First-principles data

Within r2SCAN, RuCs₂F₂I₂Br₂ (Fmmm, No. 69) (remark: doubtful: the cell and its end members may not have kept one structure) is found to have an energy relative to the composition-weighted average of Cs₂RuF₂Br₄ and Cs₂RuF₂I₄ in their I4/mmm forms of 0.439 meV per atom.